DFT results

Compound & Symmetry & Functional & Remark & Formation energy [eV per atom] \\
\hline
CuNb2Sb3 & P-4m2 & GGA-PBEsol & - & -0.23 \\
SnSi7C2Ge6 & Imm2 & SG4 & - & 0.32 \\
Ta3Si4 & I4/mmm & HSE06 & - & -0.40 \\
NiAu3 & P4/mmm & HSE06 & - & 0.09 \\
Hg2CuTi-type Ti2CoAl & - & SevenNet-0 (machine-learned potential) & - & -0.32 \\
AgAu2Cu2 & C2/m & HSE06 & - & -0.04 \\
Sc3Pd2Au & P4/mmm & GGA-PBEsol & - & -0.87 \\
SrRh3Ga2 & P6/mmm & PET-OMat-S (machine-learned potential) & - & -0.62 \\
ZrRhPdAl & I-4m2 & r²SCAN & - & -0.90 \\
Y3AgZn2 & P-3m1 & GGA-PBEsol & - & -0.35 \\
V4Ga2CN & P-3m1 & r²SCAN & - & -0.74 \\
TiNb2AlC2 & P63/mmc & HSE06 & doubtful: it includes the strain energy of another functional's geometry & -0.81 \\